DFT results

Calculations on holes in the valence band of monoclinic Sr₂(SeO₄)F₂ [C2/c] with r²SCAN + spin-orbit coupling yield a Seebeck coefficient at 900 K (doping 1e+18 per cm³) of 759 μV/K, a Seebeck coefficient at 900 K (doping 1e+19 per cm³) of 561 μV/K, a Seebeck coefficient at 900 K (doping 1e+20 per cm³) of 362 μV/K and a Seebeck coefficient at 900 K (doping 1e+21 per cm³) of 164 μV/K.
With HSE06 + spin-orbit coupling, we obtain for electrons in CsCu3O2 [P-3m1] a Seebeck coefficient at 900 K (doping 1e+18 per cm³) of -715 μV/K, a Seebeck coefficient at 900 K (doping 1e+19 per cm³) of -517 μV/K, a Seebeck coefficient at 900 K (doping 1e+20 per cm³) of -322 μV/K and a Seebeck coefficient at 900 K (doping 1e+21 per cm³) of -144 μV/K.
Calculations on holes in the valence band of rhombohedral CsSbF₆ [R3̄] with HSE06 + spin-orbit coupling (remark: The holes are so heavy that they may hop rather than move in bands, which the calculation assumes) yield a Seebeck coefficient at 900 K (doping 1e+18 per cm³) of 924 μV/K, a Seebeck coefficient at 900 K (doping 1e+19 per cm³) of 726 μV/K, a Seebeck coefficient at 900 K (doping 1e+20 per cm³) of 527 μV/K and a Seebeck coefficient at 900 K (doping 1e+21 per cm³) of 328 μV/K.
Calculations on holes in the valence band of tetragonal Cs₃ZnCl₅ (cesium zinc chloride) [I4/mcm] with r²SCAN + spin-orbit coupling (remark: The holes are so heavy that they may hop rather than move in bands, which the calculation assumes) yield a Seebeck coefficient at 900 K (doping 1e+18 per cm³) of 819 μV/K, a Seebeck coefficient at 900 K (doping 1e+19 per cm³) of 621 μV/K, a Seebeck coefficient at 900 K (doping 1e+20 per cm³) of 422 μV/K and a Seebeck coefficient at 900 K (doping 1e+21 per cm³) of 220 μV/K.
Calculations on electrons in RbNaLi6Si2O8 [C2/m] with HSE06 + spin-orbit coupling yield a Seebeck coefficient at 900 K (doping 1e+18 per cm³) of -555 μV/K, a Seebeck coefficient at 900 K (doping 1e+19 per cm³) of -358 μV/K and a Seebeck coefficient at 900 K (doping 1e+20 per cm³) of -173 μV/K.
Calculations on CB electrons in monoclinic Bi₂InS₄F [C2/m] with HSE06 + spin-orbit coupling yield a Seebeck coefficient at 900 K (doping 1e+18 per cm³) of -688 μV/K, a Seebeck coefficient at 900 K (doping 1e+19 per cm³) of -490 μV/K, a Seebeck coefficient at 900 K (doping 1e+20 per cm³) of -294 μV/K and a Seebeck coefficient at 900 K (doping 1e+21 per cm³) of -121 μV/K.
Calculations on holes in Ba4TeSe3 [Pmmm] with r²SCAN + spin-orbit coupling yield a Seebeck coefficient at 900 K (doping 1e+18 per cm³) of 702 μV/K, a Seebeck coefficient at 900 K (doping 1e+19 per cm³) of 504 μV/K, a Seebeck coefficient at 900 K (doping 1e+20 per cm³) of 310 μV/K and a Seebeck coefficient at 900 K (doping 1e+21 per cm³) of 138 μV/K.
Calculations on electrons in SnHPO3 [Cc] with HSE06 + spin-orbit coupling yield a Seebeck coefficient at 900 K (doping 1e+18 per cm³) of -790 μV/K, a Seebeck coefficient at 900 K (doping 1e+19 per cm³) of -592 μV/K, a Seebeck coefficient at 900 K (doping 1e+20 per cm³) of -394 μV/K and a Seebeck coefficient at 900 K (doping 1e+21 per cm³) of -198 μV/K.